Q: What does DFT (r2SCAN) give for AlNi$_{12}$Sb$_{3}$ in P4/mmm, tetragonal?
A: The E$_{form}$ is -0.18 eV/atom.

Q: What does DFT (r2SCAN) give for O$_{9}$Pb$_{3}$Ti$_{2}$Zr in Cm, monoclinic?
A: The E$_{form}$ is -2.64 eV/atom.

Task: estimate the RPA@PBEsol result for TiCoCuZn in F-43m (remark: doubtful: it includes the strain energy of another functional's geometry).
Answer: E$_{form}$ -0.18 eV/atom

Task: estimate the PET-OMat-S (machine-learned potential) result for Br$_{6}$CsMnSc in P312, trigonal.
Answer: E$_{form}$ -1.62 eV/atom

Task: estimate the SevenNet-l3i5 (machine-learned potential) result for CdLi$_{2}$S$_{2}$Se$_{2}$Si in Cc, monoclinic.
Answer: E$_{form}$ -0.90 eV/atom

Task: estimate the PET-OMat-S (machine-learned potential) result for Al$_{3}$In$_{2}$N$_{7}$Sc$_{2}$ in I4/mmm, tetragonal.
Answer: E$_{form}$ -0.88 eV/atom

Experimentally, GeO2 (phase not stated) has a formation enthalpy of -129.2 kcal/mol (298 K, apparently amorphous form, calorimetry).
Q: What does TPSS give for GeO2 in Pbca?
A: The E$_{form}$ is -1.69 eV/atom.

Q: What does r²SCAN+rVV10 give for AgCu$_{2}$In$_{2}$Ni$_{3}$ in R3m, rhombohedral (remark: doubtful: it includes the strain energy of another functional's geometry)?
A: The E$_{form}$ is 0.03 eV/atom.